Simulation summary

RPBE on rescaled rev-vdW-DF2 geometries predicts that substitutional N on the Si site 2.8 Å below the Si/Ti-terminated C54-TiSi2(131) surface (lattice parameters a < b < c, N moves off the lattice site on relaxation) (remark: the same calculation in rev-vdW-DF2 missed its lab check on pure metals) has a reaction energy of N-for-Si substitution by NH3 gas, with 3/2 H2(g) and solid Si as by-products of 2.60 eV and an energy of segregation from the corresponding site 4.6 Å deep to this site (negative if favorable) of -0.38 eV. r2SCAN+rVV10 on rescaled rev-vdW-DF2 geometries gives the F_Si defect 5.0 Å beneath the Ni/Si-terminated (010) surface of NiSi (cell edges b₀ < a₀ < c₀) (remark: the same calculation in rev-vdW-DF2 missed its lab check on pure metals) a substitution energy ΔE_sub (F source: HF gas minus 0.5 H2, Si sink: solid Si) of 2.67 eV. RPBE on rescaled rev-vdW-DF2 geometries predicts that substitutional As at the Ti site 4.2 Å below the Al-terminated γ-TiAl(110) surface (Miller indices in the 4-atom cell setting) (remark: the same calculation in rev-vdW-DF2 missed its lab check on pure metals) has a reaction energy of As-for-Ti substitution by AsH3 gas, with 3/2 H2(g) and solid Ti as by-products of -0.22 eV. RPBE on r2SCAN geometries predicts that substitutional Rh on the Ti site in amorphous Ti42Si8N50 (site-averaged) (remark: not checked against measurements; a learned potential made the glass) has an E_sub with μ_Rh and μ_Ti set to the bulk elements of 2.40 eV.